| Crystal | Symmetry | System | Method | Result |
|---|---|---|---|---|
| TiRuGe (001) | P4/nmm | t_film = 6.1 Å | GGA-PBEsol | mean distance to the nearest neighbour 2.582 Å; distance between the film's outermost nuclei 3.373 Å; shortest distance between two atoms 2.576 Å |
| θ-TaN | P-6m2 | (11-20) surface, 8.8 Å film | GGA-PBEsol | mean distance to the nearest neighbour 2.145 Å; distance between the film's outermost nuclei 7.142 Å; shortest distance between two atoms 2.050 Å |
| CuAl2-type Fe2B (101) | - | t_film = 6.4 Å | GGA-PBEsol | mean distance to the nearest neighbour 2.049 Å; distance between the film's outermost nuclei 5.221 Å; shortest distance between two atoms 1.964 Å |
| fluorite-type CoSi2 | Fm-3m | (110) surface, 5.6 Å film | GGA-PBEsol | mean distance to the nearest neighbour 2.278 Å; distance between the film's outermost nuclei 3.775 Å; shortest distance between two atoms 2.263 Å |
| InAl2N3 | P3m1 | (11-20) surface, 4.9 Å film | GGA-PBE | mean distance to the nearest neighbour 1.882 Å; distance between the film's outermost nuclei 3.723 Å; shortest distance between two atoms 1.797 Å |
| W5Re2 | C2/m | (110) surface, 4.3 Å film | GGA-PBEsol | mean distance to the nearest neighbour 2.485 Å; distance between the film's outermost nuclei 3.121 Å; shortest distance between two atoms 2.447 Å |
| SnGeTe2 | Cm | (010) surface, 10.7 Å film | r²SCAN | mean distance to the nearest neighbour 2.796 Å; distance between the film's outermost nuclei 8.584 Å; shortest distance between two atoms 2.602 Å |
| TlGaAlP3 (010) | Imm2 | t_film = 4.0 Å | GGA-PBE | mean distance to the nearest neighbour 2.360 Å; distance between the film's outermost nuclei 3.163 Å; shortest distance between two atoms 2.305 Å |
| LaYGeI2 | R3m | nanosheet, 1-layer slab | PBE+D3(BJ) | mean distance to the nearest neighbour 3.060 Å; height between the outermost atoms 7.316 Å; lattice constant a 4.311 Å |
| MgNi2Sn | Fm-3m | (110) surface, 8.7 Å film | GGA-PBE | mean distance to the nearest neighbour 2.603 Å; distance between the film's outermost nuclei 6.933 Å; shortest distance between two atoms 2.531 Å |
| M'-YTaO4 (010) | P2/c | t_film = 16.3 Å | GGA-PBEsol | mean distance to the nearest neighbour 1.965 Å; distance between the film's outermost nuclei 15.43 Å; shortest distance between two atoms 1.845 Å |
| SrCo2As2 (101) | I4/mmm | t_film = 11.3 Å | GGA-PBE | mean distance to the nearest neighbour 2.455 Å; distance between the film's outermost nuclei 10.21 Å; shortest distance between two atoms 2.223 Å |
| SnGeN2 | Ima2 | (010) surface, 3.9 Å film | GGA-PBE | mean distance to the nearest neighbour 1.883 Å; distance between the film's outermost nuclei 2.263 Å; shortest distance between two atoms 1.741 Å |
| MgZnO2 | Pmc21 | (010) surface, 5.6 Å film | GGA-PBEsol | mean distance to the nearest neighbour 1.892 Å; distance between the film's outermost nuclei 3.761 Å; shortest distance between two atoms 1.886 Å |
| In3Ga2As5 (11-20) | Cm | t_film = 6.3 Å | r²SCAN | mean distance to the nearest neighbour 2.518 Å; distance between the film's outermost nuclei 4.862 Å; shortest distance between two atoms 2.421 Å |
| YSc2N3 (001) | Cmcm | t_film = 4.7 Å | r²SCAN | mean distance to the nearest neighbour 2.136 Å; distance between the film's outermost nuclei 2.556 Å; shortest distance between two atoms 2.081 Å |